Relaxed structures from a DFT study of these cases:
- interstitial P in NiSi2 (Fm-3m)
- P on Ni's site in NiSi2 (Fm-3m)
- P on Si's site in NiSi2 (Fm-3m)
- P on Si's site near Si on Ni's site in NiSi2 (Fm-3m)

They can include metastable forms and reference structures, such as a clean host or a free molecule. Learned potentials proposed many of the starting structures, and made any amorphous part.

A periodic cell (Ni64PSi128), relaxed in r2SCAN:
193
Lattice="0 10.7726 10.7726 10.7726 0 10.7726 10.7726 10.7726 0" pbc="T T T"
Si 1.343 1.343 1.317
Si 4.044 4.044 1.317
Si 6.73 6.73 1.331
Si 9.429 9.429 1.331
Ni 5.379 2.693 2.718
Ni 2.693 5.379 2.718
Ni 8.067 5.39 2.687
Ni 5.39 8.067 2.687
Ni 10.769 8.092 2.687
Ni 8.092 10.769 2.687
Ni 13.466 10.78 2.718
Ni 10.78 13.466 2.718
Ni 2.693 2.693 3.023
Si 6.725 4.052 4.039
Si 4.052 6.725 4.039
Si 6.739 6.739 4.042
Si 9.419 6.74 4.025
Si 6.74 9.419 4.025
Si 9.42 9.42 4.042
Si 12.107 9.434 4.039
Si 9.434 12.107 4.039
Si 4.107 1.279 4.137
Si 1.279 4.107 4.137
Si 4.107 4.107 4.137
Si 12.052 12.052 4.137
Ni 8.054 2.693 5.362
Ni 5.421 5.421 5.427
Ni 2.693 8.054 5.362
Ni 8.079 8.079 5.383
Ni 13.466 8.105 5.362
Ni 10.738 10.738 5.427
Ni 8.105 13.466 5.362
Ni 13.466 13.466 5.492
Si 6.743 1.346 6.741
Si 6.743 4.04 6.741
Si 9.401 4.051 6.695
Si 1.346 6.743 6.741
Si 4.04 6.743 6.741
Si 9.426 6.733 6.726
Si 6.75 6.75 6.748
Si 12.108 6.758 6.695
Si 4.051 9.401 6.695
Si 6.733 9.426 6.726
Si 9.409 9.409 6.748
Si 12.119 9.416 6.741
Si 14.813 9.416 6.741
Si 6.758 12.108 6.695
Si 9.416 12.119 6.741
Si 9.416 14.813 6.741
Si 4.055 4.055 6.761
Si 12.104 12.104 6.761
Si 14.828 12.104 6.761
Si 12.104 14.828 6.761
Ni 5.403 2.693 8.09
Ni 2.693 5.403 8.09
Ni 8.083 5.391 8.077
Ni 5.391 8.083 8.077
Ni 10.768 8.076 8.077
Ni 8.076 10.768 8.077
Ni 13.466 10.756 8.09
Ni 10.756 13.466 8.09
Si 12.033 4.126 9.274
Si 4.126 12.033 9.274
Si 9.415 1.351 9.409
Si 6.742 4.046 9.431
Si 9.415 4.035 9.409
Si 4.046 6.742 9.431
Si 6.736 6.736 9.422
Si 9.423 6.736 9.421
Si 12.124 6.744 9.409
Si 14.808 6.744 9.409
Si 1.351 9.415 9.409
Si 4.035 9.415 9.409
Si 6.736 9.423 9.421
Si 9.423 9.423 9.422
Si 12.113 9.417 9.431
Si 14.819 9.417 9.431
Si 17.509 9.423 9.422
Si 6.744 12.124 9.409
Si 9.417 12.113 9.431
Si 12.116 12.116 9.431
Si 14.816 12.116 9.431
Si 17.515 12.113 9.431
Si 6.744 14.808 9.409
Si 9.417 14.819 9.431
Si 12.116 14.816 9.431
Si 14.816 14.816 9.431
Si 9.423 17.509 9.422
Si 12.113 17.515 9.431
Ni 8.089 2.693 10.772
Ni 5.393 5.393 10.774
Ni 10.767 5.392 10.751
Ni 2.693 8.089 10.772
Ni 8.079 8.079 10.766
Ni 13.466 8.07 10.772
Ni 5.392 10.767 10.751
Ni 10.766 10.766 10.774
Ni 16.166 10.766 10.774
Ni 8.07 13.466 10.772
Ni 13.466 13.466 10.771
Ni 10.766 16.166 10.774
Si 9.437 4.037 12.12
Si 12.115 4.044 12.089
Si 6.739 6.739 12.118
Si 9.429 6.73 12.104
Si 12.122 6.722 12.12
Si 14.81 6.722 12.12
Si 4.037 9.437 12.12
Si 6.73 9.429 12.104
Si 9.42 9.42 12.118
Si 12.117 9.416 12.115
Si 14.815 9.416 12.115
Si 17.511 9.42 12.118
Si 4.044 12.115 12.089
Si 6.722 12.122 12.12
Si 9.416 12.117 12.115
Si 12.117 12.117 12.114
Si 14.815 12.117 12.114
Si 17.516 12.117 12.115
Si 20.21 12.122 12.12
Si 6.722 14.81 12.12
Si 9.416 14.815 12.115
Si 12.117 14.815 12.114
Si 14.815 14.815 12.114
Si 17.516 14.815 12.115
Si 9.42 17.511 12.118
Si 12.117 17.516 12.115
Si 14.815 17.516 12.115
Si 12.122 20.21 12.12
Ni 8.092 5.39 13.459
Ni 5.39 8.092 13.459
Ni 10.769 8.067 13.459
Ni 8.067 10.769 13.459
Ni 13.466 10.764 13.457
Ni 10.764 13.466 13.457
Ni 16.168 13.466 13.457
Ni 13.466 16.168 13.457
Si 9.42 6.739 14.814
Si 12.107 6.725 14.812
Si 6.739 9.42 14.814
Si 9.419 9.419 14.797
Si 12.119 9.416 14.799
Si 14.813 9.416 14.799
Si 6.725 12.107 14.812
Si 9.416 12.119 14.799
Si 12.113 12.113 14.792
Si 14.819 12.113 14.792
Si 17.515 12.119 14.799
Si 9.416 14.813 14.799
Si 12.113 14.819 14.792
Si 14.819 14.819 14.792
Si 17.515 14.813 14.799
Si 20.207 14.825 14.812
Si 12.119 17.515 14.799
Si 14.813 17.515 14.799
Si 17.513 17.513 14.797
Si 14.825 20.207 14.812
Ni 10.761 10.761 16.134
Ni 16.17 10.761 16.134
Ni 13.466 13.466 16.126
Ni 10.761 16.17 16.134
Ni 16.17 16.17 16.134
Ni 8.079 8.079 16.156
Ni 21.511 16.194 16.2
Ni 16.194 21.511 16.2
Si 9.426 9.426 17.499
Si 12.108 9.401 17.468
Si 9.401 12.108 17.468
Si 12.113 12.113 17.452
Si 14.819 12.113 17.452
Si 12.113 14.819 17.452
Si 14.819 14.819 17.452
Si 17.53 14.823 17.468
Si 14.823 17.53 17.468
Si 17.505 17.505 17.499
Si 20.182 17.523 17.521
Si 17.523 20.182 17.521
Ni 10.768 8.083 18.85
Ni 13.466 10.725 18.775
Ni 8.083 10.768 18.85
Ni 10.725 13.466 18.775
Ni 16.206 13.466 18.775
Ni 13.466 16.206 18.775
Ni 18.849 16.164 18.85
Ni 16.164 18.849 18.85
Si 12.033 12.033 20.046
Si 14.898 14.898 20.046
Si 17.509 17.509 20.194
Si 20.195 20.195 20.194
P 13.466 13.466 21.303
Ni 10.767 10.767 21.524
Ni 16.164 16.164 21.524
Ni 18.852 18.852 21.539

A periodic cell (Ni63PSi128), relaxed in r2SCAN:
192
Lattice="0 10.7726 10.7726 10.7726 0 10.7726 10.7726 10.7726 0" pbc="T T T"
Ni 2.727 2.727 0.015
Ni 5.387 5.387 -0.002
Si 0.053 0.053 0.053
Si 6.725 6.725 1.349
Si 4.056 4.056 1.358
Si 9.369 9.369 1.398
P 1.453 1.453 1.453
Ni 2.727 0.015 2.727
Ni 0.015 2.727 2.727
Ni 5.397 2.704 2.704
Ni 2.704 5.397 2.704
Ni 8.075 5.384 2.696
Ni 10.766 8.042 2.722
Ni 5.384 8.075 2.696
Ni 8.042 10.766 2.722
Si 4.046 4.046 4.046
Si 6.736 4.045 4.045
Si 4.045 6.736 4.045
Si 6.733 6.733 4.041
Si 12.118 9.427 4.047
Si 9.427 12.118 4.047
Si 4.056 1.358 4.056
Si 1.358 4.056 4.056
Si 9.418 6.722 4.05
Si 6.722 9.418 4.05
Si 9.422 9.422 4.052
Si 12.127 12.127 4.088
Ni 5.387 -0.002 5.387
Ni 2.704 2.704 5.397
Ni 8.075 2.696 5.384
Ni -0.002 5.387 5.387
Ni 5.39 5.39 5.39
Ni 10.771 5.386 5.386
Ni 2.696 8.075 5.384
Ni 8.076 8.076 5.39
Ni 5.386 10.771 5.386
Ni 10.771 10.771 5.395
Si 6.725 1.349 6.725
Si 4.045 4.045 6.736
Si 6.733 4.041 6.733
Si 9.418 4.05 6.722
Si 1.349 6.725 6.725
Si 4.041 6.733 6.733
Si 6.734 6.734 6.734
Si 9.425 6.731 6.731
Si 12.12 6.73 6.73
Si 4.05 9.418 6.722
Si 6.731 9.425 6.731
Si 9.424 9.424 6.734
Si 12.122 9.423 6.734
Si 14.813 9.424 6.729
Si 6.73 12.12 6.73
Si 9.423 12.122 6.734
Si 12.123 12.123 6.74
Si 14.817 12.119 6.733
Si 9.424 14.813 6.729
Si 12.119 14.817 6.733
Ni 10.766 2.722 8.042
Ni 2.722 10.766 8.042
Ni 5.384 2.696 8.075
Ni 2.696 5.384 8.075
Ni 8.076 5.39 8.076
Ni 5.39 8.076 8.076
Ni 10.773 8.076 8.076
Ni 8.076 10.773 8.076
Ni 13.471 10.772 8.076
Ni 10.772 13.471 8.076
Si 9.369 1.398 9.369
Si 12.118 4.047 9.427
Si 6.722 4.05 9.418
Si 9.422 4.052 9.422
Si 4.05 6.722 9.418
Si 6.731 6.731 9.425
Si 9.424 6.734 9.424
Si 12.122 6.734 9.423
Si 14.813 6.729 9.424
Si 1.398 9.369 9.369
Si 4.052 9.422 9.422
Si 6.734 9.424 9.424
Si 9.426 9.426 9.426
Si 12.121 9.425 9.425
Si 14.814 9.423 9.423
Si 17.495 9.42 9.42
Si 4.047 12.118 9.427
Si 6.734 12.122 9.423
Si 9.425 12.121 9.425
Si 12.12 12.12 9.426
Si 14.813 12.121 9.424
Si 17.492 12.119 9.419
Si 6.729 14.813 9.424
Si 9.423 14.814 9.423
Si 12.121 14.813 9.424
Si 14.814 14.814 9.424
Si 9.42 17.495 9.42
Si 12.119 17.492 9.419
Ni 8.042 2.722 10.766
Ni 5.386 5.386 10.771
Ni 10.771 5.395 10.771
Ni 2.722 8.042 10.766
Ni 8.076 8.076 10.773
Ni 13.471 8.076 10.772
Ni 5.395 10.771 10.771
Ni 10.773 10.773 10.773
Ni 16.156 10.774 10.774
Ni 8.076 13.471 10.772
Ni 13.469 13.469 10.772
Ni 10.774 16.156 10.774
Si 9.427 4.047 12.118
Si 12.127 4.088 12.127
Si 6.73 6.73 12.12
Si 9.423 6.734 12.122
Si 12.123 6.74 12.123
Si 14.817 6.733 12.119
Si 4.047 9.427 12.118
Si 6.734 9.423 12.122
Si 9.425 9.425 12.121
Si 12.12 9.426 12.12
Si 14.813 9.424 12.121
Si 17.492 9.419 12.119
Si 4.088 12.127 12.127
Si 6.74 12.123 12.123
Si 9.426 12.12 12.12
Si 12.12 12.12 12.12
Si 14.81 12.12 12.12
Si 17.49 12.121 12.121
Si 6.733 14.817 12.119
Si 9.424 14.813 12.121
Si 12.12 14.81 12.12
Si 14.814 14.814 12.118
Si 17.492 14.821 12.122
Si 9.419 17.492 12.119
Si 12.121 17.49 12.121
Si 14.821 17.492 12.122
Si 20.104 12.188 12.188
Si 12.188 20.104 12.188
Ni 10.772 8.076 13.471
Ni 8.076 10.772 13.471
Ni 13.469 10.772 13.469
Ni 10.772 13.469 13.469
Ni 16.154 13.467 13.467
Ni 13.467 16.154 13.467
Ni 18.849 16.156 13.466
Ni 16.156 18.849 13.466
Si 9.424 6.729 14.813
Si 12.119 6.733 14.817
Si 6.729 9.424 14.813
Si 9.423 9.423 14.814
Si 12.121 9.424 14.813
Si 14.814 9.424 14.814
Si 6.733 12.119 14.817
Si 9.424 12.121 14.813
Si 12.12 12.12 14.81
Si 14.814 12.118 14.814
Si 17.492 12.122 14.821
Si 9.424 14.814 14.814
Si 12.118 14.814 14.814
Si 14.812 14.812 14.812
Si 17.504 14.811 14.811
Si 20.197 14.82 14.82
Si 12.122 17.492 14.821
Si 14.811 17.504 14.811
Si 17.502 17.502 14.81
Si 14.82 20.197 14.82
Ni 10.774 10.774 16.156
Ni 13.467 13.467 16.154
Ni 18.849 13.466 16.156
Ni 16.158 16.158 16.158
Ni 13.466 18.849 16.156
Ni 18.846 18.846 16.152
Si 9.42 9.42 17.495
Si 12.119 9.419 17.492
Si 9.419 12.119 17.492
Si 12.121 12.121 17.49
Si 14.821 12.122 17.492
Si 12.122 14.821 17.492
Si 14.811 14.811 17.504
Si 17.502 14.81 17.502
Si 14.81 17.502 17.502
Si 17.503 17.503 17.503
Si 20.189 17.497 17.497
Si 17.497 20.189 17.497
Ni 16.156 13.466 18.849
Ni 13.466 16.156 18.849
Ni 18.846 16.152 18.846
Ni 16.152 18.846 18.846
Ni 21.539 18.825 18.825
Ni 18.825 21.539 18.825
Si 12.188 12.188 20.104
Si 14.82 14.82 20.197
Si 17.497 17.497 20.189
Si 20.167 20.167 20.167
Ni 18.825 18.825 21.539
